DFT results

La2MnN3 [P1] by r2SCAN => number of electrons in occupied 2p states per N atom 4.0, occupied N 2p band centre relative to EF -3.29 eV
Ti₄La₂LiNaO₁₂ [P1, triclinic] by r2SCAN => number of electrons in occupied 5d states per La atom 1.1, DOS-weighted average of E − E_VBM over occupied La 5d states -2.90 eV, number of electrons in occupied 4f states per La atom 0.2, DOS-weighted average of E − E_VBM over occupied La 4f states -1.77 eV, number of electrons in occupied 3d states per Ti atom 2.0, DOS-weighted average of E − E_VBM over occupied Ti 3d states -3.19 eV
C₇H₁₁N₃O₅ [P2₁, monoclinic] by r2SCAN+rVV10 => number of electrons in occupied 2p states per C atom 2.4, DOS-weighted average of E − E_VBM over occupied C 2p states -5.69 eV, number of electrons in occupied 1s states per H atom 0.6, DOS-weighted average of E − E_VBM over occupied H 1s states -5.93 eV, number of electrons in occupied 2p states per O atom 4.7, DOS-weighted average of E − E_VBM over occupied O 2p states -3.57 eV
GaAg₃La₂ [Imm2, orthorhombic] by r2SCAN => number of electrons in occupied 5d states per La atom 2.1, occupied La 5d band centre relative to EF -2.00 eV, number of electrons in occupied 4f states per La atom 0.1, occupied La 4f band centre relative to EF -1.57 eV, number of electrons in occupied 4d states per Ag atom 9.7, occupied Ag 4d band centre relative to EF -5.17 eV
σ-AlTa₂ by r2SCAN => number of electrons in occupied 5d states per Ta atom 4.1, occupied Ta 5d band centre relative to EF -2.04 eV, number of electrons in occupied 3p states per Al atom 2.4, occupied Al 3p band centre relative to EF -3.30 eV
AuCuCa [C2/m, monoclinic] by r2SCAN => number of electrons in occupied 3d states per Cu atom 9.9, occupied Cu 3d band centre relative to EF -2.69 eV, number of electrons in occupied 5d states per Au atom 9.8, occupied Au 5d band centre relative to EF -4.89 eV
LaRu4Ge6 [I-42m] by r2SCAN => number of electrons in occupied 5d states per La atom 2.1, occupied La 5d band centre relative to EF -2.78 eV, number of electrons in occupied 4f states per La atom 0.2, occupied La 4f band centre relative to EF -1.48 eV, number of electrons in occupied 4d states per Ru atom 7.4, occupied Ru 4d band centre relative to EF -2.35 eV
K₃Sb₂N₂O₆F₇ [C2/m, monoclinic] by r2SCAN => number of electrons in occupied 3p states per K atom 6.0, DOS-weighted average of E − E_VBM over occupied K 3p states -11.09 eV, number of electrons in occupied 5s states per Sb atom 1.6, DOS-weighted average of E − E_VBM over occupied Sb 5s states -5.56 eV, number of electrons in occupied 5p states per Sb atom 1.2, DOS-weighted average of E − E_VBM over occupied Sb 5p states -3.90 eV
Mg3TiPd12 [P4/mmm] by r2SCAN => number of electrons in occupied 3d states per Ti atom 2.6, occupied Ti 3d band centre relative to EF -2.53 eV, number of electrons in occupied 4d states per Pd atom 9.4, occupied Pd 4d band centre relative to EF -2.69 eV
C₂H₃N₃O₄SZn [P1̄, triclinic] by r2SCAN+rVV10 => number of electrons in occupied 2p states per N atom 3.6, DOS-weighted average of E − E_VBM over occupied N 2p states -5.06 eV, number of electrons in occupied 1s states per H atom 0.6, DOS-weighted average of E − E_VBM over occupied H 1s states -7.24 eV, number of electrons in occupied 3p states per S atom 1.2, DOS-weighted average of E − E_VBM over occupied S 3p states -5.97 eV
InK₂Rb₃I₆ [C2/m, monoclinic] by r2SCAN+rVV10 => number of electrons in occupied 5p states per In atom 1.0, number of electrons in occupied 5p states per I atom 5.7, DOS-weighted average of E − E_VBM over occupied I 5p states -1.52 eV
RuLa₄Si [C2/c, monoclinic] by r2SCAN => number of electrons in occupied 5d states per La atom 2.2, occupied La 5d band centre relative to EF -1.62 eV, number of electrons in occupied 4f states per La atom 0.2, occupied La 4f band centre relative to EF -1.41 eV, number of electrons in occupied 4d states per Ru atom 7.3, occupied Ru 4d band centre relative to EF -2.12 eV
RhNi₂CoLa₈ [P2/m, monoclinic] by r2SCAN => number of electrons in occupied 3d states per Ni atom 8.8, occupied Ni 3d band centre relative to EF -2.32 eV, number of electrons in occupied 4d states per Rh atom 8.3, occupied Rh 4d band centre relative to EF -2.89 eV
CaMg6Si2 [P4/mmm] by r2SCAN => number of electrons in occupied 3p states per Si atom 4.0, occupied Si 3p band centre relative to EF -2.76 eV
NbNi₂BO₆ [Pnma, orthorhombic] by r2SCAN+U => number of electrons in occupied 2p states per O atom 5.0, DOS-weighted average of E − E_VBM over occupied O 2p states -3.30 eV
VCrMn₂Te₆ [R3, rhombohedral] by r2SCAN+rVV10 => number of electrons in occupied 3d states per Mn atom 5.5, occupied Mn 3d band centre relative to EF -3.63 eV, number of electrons in occupied 3d states per Cr atom 4.9, occupied Cr 3d band centre relative to EF -2.36 eV, number of electrons in occupied 3d states per V atom 3.8, occupied V 3d band centre relative to EF -1.50 eV